Simulation summary

At the ωB97M-V/SMD//B3LYP-D4 with no outer waters level, [Cd(C6H4O2)2(H2O)2]2- (solvent: water) (distorted trigonal bipyramidal, singlet, ligand bound by 3 phenolic O; ligand, in any protonation state: catecholate) shows a HOMO energy level (E_HOMO) of -6.842 eV, a LUMO energy level (E_LUMO, potentially a diffuse state) of 0.810 eV, an implicit-solvent free energy of solvation of -695.9 kJ mol⁻¹ and a dipole moment in the center-of-mass frame of 4.80 D.

At the ωB97M-V/SMD//B3LYP-D4 with no outer waters level, [VO(C3H3O4)(C3H4O4)(OH)]⁺ in aqueous solution (distorted octahedral, singlet, ligand bound by 4 carboxyl O, protonated at carboxyl O ×3; ligand, in any protonation state: malonate) shows a HOMO energy level (E_HOMO) of -11.047 eV, a LUMO energy level (E_LUMO, potentially a diffuse state) of -1.604 eV, an implicit-solvent free energy of solvation of -354.4 kJ mol⁻¹ and a dipole moment in the center-of-mass frame of 16.96 D.

According to ωB97M-V/SMD//B3LYP-D4 with no outer waters, the neutral complex [BaF(OH)(H2O)4] in water (roughly pentagonal pyramidal, singlet) has a HOMO energy level (E_HOMO) of -10.028 eV, a LUMO energy level (E_LUMO, potentially a diffuse state) of 0.324 eV, an implicit-solvent free energy of solvation of -181.4 kJ mol⁻¹ and a magnitude of the dipole moment of 14.85 D.

At the ωB97M-V/SMD//B3LYP-D4 with no outer waters level, aqueous [Ru(C6H5O7)(OH)(H2O)2] (octahedral, triplet, ligand bound by 1 alcohol O and 2 carboxyl O, protonated at carboxyl O; ligand, in any protonation state: citrate) shows a HOMO energy level (E_HOMO) of -9.816 eV, a LUMO energy level (E_LUMO, potentially a diffuse state) of -1.626 eV, an implicit-solvent free energy of solvation of -208.6 kJ mol⁻¹ and a magnitude of the dipole moment of 13.74 D.

At the ωB97M-V/SMD//B3LYP-D4 with no outer waters level, the neutral complex [Mn(C2H4NO2)2(H2O)2] in water (distorted octahedral, sextet, ligand bound by 2 amine N and 2 carboxyl O; ligand, in any protonation state: glycinate) shows a HOMO energy level (E_HOMO) of -8.382 eV, a LUMO energy level (E_LUMO, potentially a diffuse state) of 0.604 eV, an implicit-solvent free energy of solvation of -260.2 kJ mol⁻¹ and a magnitude of the dipole moment of 21.93 D.